formula; space group; case; functional; remark; result
Hf3ZrSe4Te4; -; freestanding sheet, strained +1.5% along both in-plane axes; HSE06; -; ionization energy 5.17 eV
CuAu-I ordered InGaAs2; No. 115; uniaxial strain ∥ [110]: +1.5%; AM05; without LO-TO splitting; highest-frequency Γ mode without LO–TO splitting 234 cm⁻¹